At the SOGGA level, TaRh$_{6}$Au$_{2}$ (Immm) shows an atomic volume of 14.4 A^3/atom.
At the r²SCAN level, LaMn$_{2}$Sn$_{2}$N (Cmmm) shows a total magnetic moment per atom of 0.00 μ_B/atom.
At the B3LYP+SOC level, Mg$_{3}$Hg$_{4}$Se$_{7}$ (R3m) (R3m atomic arrangement with 14% mixed pairs) shows a calculated bandgap energy of 0.62 eV.
At the r²SCAN level, V$_{4}$NiGaC$_{2}$ (P-6m2) shows a power reflection coefficient at 589 nm of 55.68 %, a n(589 nm) of 3.906, a n(193 nm) of 1.914 and an optical constant k at λ = 193 nm of 2.449.